Relaxed structures from a DFT study of the reaction O-SbCl2* + H2O → O-SbCl(OH)* + HCl (co-reactant's ligand exchange; following O-H* + SbCl3 → O-SbCl2* + HCl; the grafted Sb is bonded to one O of the surface) on α-cristobalite SiO2(101) with 4.9 single silanols per nm²

They can include metastable forms and reference structures, such as a clean host or a free molecule. Learned potentials proposed many of the starting structures, and made any amorphous part.

A slab (ClH16O65SbSi32), relaxed in r2SCAN+rVV10 with the first 40 atoms held:
115
Lattice="12.8567 0 0 -2.0524 12.6918 0 0 0 25" pbc="T T F"
H 7.08 2.814 6
H 3.353 5.987 6
H -0.375 9.16 6
H 8.755 12.333 6
H 1.73 0.184 6.474
H 10.859 3.357 6.474
H 7.132 6.53 6.474
H 3.405 9.703 6.474
O 5.86 1.102 7.332
O 2.133 4.275 7.332
O 11.262 7.448 7.332
O 7.535 10.621 7.332
Si 6.589 2.542 7.355
Si 2.862 5.715 7.355
Si -0.866 8.888 7.355
Si 8.264 12.061 7.355
Si 2.254 0.294 7.843
O 9.266 0.518 7.774
Si 11.383 3.467 7.843
O 5.539 3.691 7.774
Si 7.656 6.64 7.843
O 1.812 6.864 7.774
Si 3.929 9.813 7.843
O 10.942 10.037 7.774
O 0 2.816 7.898
O 9.129 5.989 7.898
O 5.402 9.162 7.898
O 1.675 12.335 7.898
Si 5.232 0.017 8.345
O 2.383 1.84 8.29
Si 1.505 3.19 8.345
O 11.512 5.013 8.29
Si 10.634 6.363 8.345
O 7.785 8.186 8.29
Si 6.907 9.536 8.345
O 4.058 11.358 8.29
O 7.806 2.577 8.414
O 4.078 5.75 8.414
O 0.351 8.923 8.414
O 9.48 12.096 8.414
Si 9.109 1.72 8.849
Si 10.775 11.237 8.848
O 10.407 2.678 8.864
Si 5.378 4.891 8.854
O 6.679 5.849 8.863
Si 1.651 8.065 8.854
O 2.953 9.021 8.864
O -0.774 12.188 8.866
O 5.238 0.648 9.835
O 1.528 3.836 9.82
O 10.662 7.01 9.821
O 6.926 10.172 9.829
O 8.945 1.139 10.348
O 5.198 4.306 10.349
O 10.529 10.656 10.333
O 1.468 7.499 10.357
O 9.209 5.341 11.225
Si 4.585 0.41 11.292
O 0.124 2.144 11.251
Si 0.88 3.577 11.269
Si 9.995 6.755 11.262
O 5.482 8.514 11.263
Si 6.274 9.923 11.277
O 1.766 11.675 11.266
O -0.158 4.77 11.605
O 8.973 7.957 11.606
O 5.265 11.135 11.63
O 3.581 1.613 11.665
Si 11.065 10.834 11.848
Si 9.448 1.363 11.871
Si 5.685 4.514 11.881
Si 1.942 7.689 11.895
O -0.326 10.176 11.972
O 10.911 0.745 12.134
O 7.161 3.906 12.122
O 3.417 7.084 12.136
O 9.554 2.929 12.239
O 5.802 6.084 12.243
O -1.635 12.392 12.239
O 2.049 9.249 12.308
Si 1.182 10.614 12.347
O 5.772 0.427 12.403
Si 12.469 1.092 12.382
O 2.048 3.628 12.38
Si 8.704 4.295 12.362
O 11.155 6.766 12.39
Si 4.964 7.454 12.384
O 7.438 9.951 12.402
Si -0.383 5.898 12.746
Si 5.062 12.294 12.735
O 8.386 0.59 12.819
Si 3.352 2.762 12.797
O 4.648 3.737 12.842
O 0.893 6.89 12.834
Si 8.756 9.079 12.754
O 10.037 10.062 12.834
O 8.93 4.971 13.829
O 1.258 11.31 13.795
O -0.151 1.746 13.851
O 5.186 8.103 13.861
H 0.749 1.685 14.207
O 2.972 2.141 14.234
H 9.835 4.925 14.168
O -0.741 5.194 14.171
H 6.093 8.063 14.195
O 8.399 8.368 14.175
O 4.776 11.643 14.216
H -0.299 4.366 14.387
H 8.807 7.517 14.365
H 5.356 10.926 14.491
H 3.591 1.55 14.716
H 5.562 0.499 15.25
O 4.642 0.435 15.539
Sb 2.065 11.229 15.558
Cl 0.051 11.775 16.633

A slab (ClH16O65SbSi32), relaxed in r2SCAN+rVV10 with the first 40 atoms held:
115
Lattice="12.8567 0 0 -2.0524 12.6918 0 0 0 25" pbc="T T F"
H 7.08 2.814 6
H 3.353 5.987 6
H -0.375 9.16 6
H 8.755 12.333 6
H 1.73 0.184 6.474
H 10.859 3.357 6.474
H 7.132 6.53 6.474
H 3.405 9.703 6.474
O 5.86 1.102 7.332
O 2.133 4.275 7.332
O 11.262 7.448 7.332
O 7.535 10.621 7.332
Si 6.589 2.542 7.355
Si 2.862 5.715 7.355
Si -0.866 8.888 7.355
Si 8.264 12.061 7.355
Si 2.254 0.294 7.843
O 9.266 0.518 7.774
Si 11.383 3.467 7.843
O 5.539 3.691 7.774
Si 7.656 6.64 7.843
O 1.812 6.864 7.774
Si 3.929 9.813 7.843
O 10.942 10.037 7.774
O 0 2.816 7.898
O 9.129 5.989 7.898
O 5.402 9.162 7.898
O 1.675 12.335 7.898
Si 5.232 0.017 8.345
O 2.383 1.84 8.29
Si 1.505 3.19 8.345
O 11.512 5.013 8.29
Si 10.634 6.363 8.345
O 7.785 8.186 8.29
Si 6.907 9.536 8.345
O 4.058 11.358 8.29
O 7.806 2.577 8.414
O 4.078 5.75 8.414
O 0.351 8.923 8.414
O 9.48 12.096 8.414
Si 10.773 11.236 8.847
Si 9.107 1.718 8.855
O 10.408 2.675 8.864
Si 5.38 4.895 8.851
O 6.682 5.849 8.864
Si 1.65 8.067 8.857
O 2.953 9.021 8.863
O -0.776 12.188 8.867
O 5.252 0.641 9.836
O 1.517 3.802 9.838
O 10.67 7.013 9.819
O 6.935 10.189 9.817
O 10.51 10.64 10.322
O 8.93 1.146 10.355
O 5.204 4.331 10.355
O 1.469 7.508 10.364
O 9.268 5.306 11.221
O 5.49 8.514 11.217
Si 4.606 0.399 11.294
O 0.081 2.161 11.327
Si 0.871 3.572 11.294
Si 10.01 6.744 11.259
Si 6.275 9.931 11.26
O 1.744 11.691 11.273
O 3.611 1.626 11.647
O -0.137 4.787 11.629
O 8.958 7.919 11.602
O 5.254 11.128 11.615
Si 11.053 10.8 11.835
Si 9.42 1.335 11.89
Si 5.71 4.552 11.878
Si 1.947 7.719 11.9
O -0.333 10.155 11.936
O 10.886 0.705 12.126
O 7.18 3.939 12.113
O 3.424 7.11 12.132
O -1.656 12.359 12.234
O 9.547 2.899 12.279
O 5.81 6.115 12.265
O 2.051 9.278 12.305
O 5.765 0.399 12.423
Si 12.44 1.051 12.404
O 2.055 3.611 12.401
Si 8.731 4.287 12.368
O 11.17 6.788 12.386
Si 4.969 7.49 12.367
O 7.443 9.937 12.379
Si 1.157 10.626 12.352
Si 8.743 9.05 12.744
O 8.356 0.568 12.835
Si 3.398 2.784 12.754
O 4.67 3.767 12.835
Si -0.369 5.929 12.757
O 0.909 6.911 12.845
O 10.035 10.022 12.827
Si 5.049 12.241 12.777
O 8.947 4.991 13.823
O 5.187 8.199 13.821
O 1.165 11.291 13.806
O -0.112 1.65 13.887
O 3.188 2.105 14.23
H 9.849 4.953 14.171
O -0.741 5.23 14.182
H 6.09 8.169 14.169
O 8.38 8.337 14.162
O 4.816 11.528 14.215
H 8.732 7.453 14.315
H 4.908 10.569 14.252
H -0.28 4.421 14.423
H 0.378 1.059 14.492
H 2.283 2.13 14.564
Sb 1.515 12.311 15.41
O 1.682 0.267 15.56
H -0.851 12.344 16.129
Cl 1.011 10.494 16.868
